{"formula": "Pr₂Zr₂O₅S₂", "sg": "I4/mmm", "xc": "PBEsol+SOC", "magnetic moment per atom [μ_B/atom]": 0.36}
{"formula": "Cs₄AsI", "sg": "R3̄m", "xc": "r²SCAN", "lattice parameter a [Å]": 6.387, "c [Å]": 30.09, "mass per unit volume [g/cc]": 3.437, "avg. NN distance r_NN [Å]": 3.645}